With DD-r2SCAN, we obtain for Br on O's site in monoclinic HfO2 [P21/c] (in its lowest form at each charge) (remark: not checked against measurements) a relaxation volume (charge +1, Fermi level at the valence band top) of 5.1 Å³, a relaxation volume (charge +1, Fermi level at the conduction band bottom) of 6.3 Å³, a slope of the formation energy with tensile biaxial strain in the (001) plane (charge +1, Fermi level at the valence band top) of -307 meV/% and a slope of the formation energy with tensile strain under uniaxial stress along [100] (charge +1, Fermi level at the valence band top) of 11 meV/%.